First-principles data

LuPb2(100) surface in I4/mmm, No. 139, 5.8 Å slab by HISS (remark: doubtful: it includes the strain energy of another functional's geometry) → surface energy 0.74 J/m2
NaLiBa2H6 in P4/mmm, No. 123, Mg dopant on a Na site (MgNa), 1 out of 4 by HSE06 (remark: doubtful) → net spin moment of the cell 0.250 μB, largest spin moment on one atom 0.006 μB
Ga3AlSeTe5(010) surface in Cm, No. 8, 8.3 Å slab by PBEsol → electron affinity 4.04 eV
YAlGe in I4/mmm, No. 139, Hf dopant on an Y site (HfY), 1 out of 10 by MVS → density of states within about 0.4 eV of the Fermi level 0.317 states/eV per atom
FeAu4, (101)-oriented film, ~8 Å slab cut parallel to {551} of the cubic parent structure, with Ag occupying the outermost Au sites by PBEsol → work function 4.73 eV
Pt4S4Se3Te in Pm, Bi substituting for S (site 3 of 4), 1 in 8 by mBEEF → density of states within about 0.4 eV of the Fermi level 0.239 states/eV per atom
AgS2 in Pa-3, No. 205 by PBEsol → density of states within about 0.4 eV of the Fermi level 0.434 states/eV per atom
Li2MgCoF6 in R3 by PBEsol → largest spin moment on one atom 2.617 μB